Calculated properties

a-Al2O3/1L-MoS2 heterostructure, O dangling bond (backed by one Al) (charge +1; 0.2 Å into the amorphous Al2O3 from the interface; nearest its centre are O at 0.0 Å, S at 1.5 Å and Al at 1.9 Å) in a stack | PBEsol on HSE06+D3(BJ) geometries (remark: atoms' shifts narrowly missed their lab check; one small model of the interface; atoms move off their sites) | defect-induced initial-state Mo 3d core-level shift for one atom 3.5 Å from the defect center: 0.31 eV | defect-induced initial-state Mo 3d core-level shift for one atom 3.6 Å from the defect center: 0.37 eV | defect-induced initial-state S 2p core-level shift for one atom 3.6 Å from the defect center: 0.48 eV